Simulation summary

We ran r2SCAN on MgAgAs-type TiPtGe (-1.6% biaxial strain in the (001) plane) and found that its density is 10.07 g/cm³, its mean distance to the nearest neighbour is 2.567 Å, its shortest distance from Pt to its first shell of neighbours is 2.567 Å, its longest distance from Pt to its first shell of neighbours is 2.567 Å and its strain normal to the (001) plane is 2.018 %.